Simulation summary

| Formula | Space group | Functional | Result |
|---|---|---|---|
| Ti(SO4)(OH)2 | Pnma, #62 | DFT-HSE06 | calculated Eg^dir 4.63 eV |
| MgTa2N4 | Fd-3m, #227 | HSEsol | calculated Eg^dir 1.20 eV; calculated electronic band gap Eg with SOC included 1.17 eV; crystal density 8.83 g/cm3; decomposition energy (negative if stable) 40 meV per atom |
| ZnSn3O7 | P-1, #2 | DFT-HSE06 | calculated Eg^dir 2.92 eV; calculated electronic band gap Eg with SOC included 2.87 eV |
| La11AgNb4O28 | Pm, #6 | DFT-HSE06 | calculated Eg^dir 2.10 eV; calculated electronic band gap Eg with SOC included 2.08 eV; crystal density 6.21 g/cm3; decomposition energy (negative if stable) 52 meV per atom |